Computed values

r2SCAN+U+rVV10 run on MnICl in P2_1/m, monoclinic finished: ΔHf = -1.22 eV/atom
DFT (r2SCAN) run on Ce2Fe12Co5 in R-3m finished: worst-axis ρ0λ = 18.4 ×10⁻¹⁶ Ω m², spin polarization P of the electric current = 77 %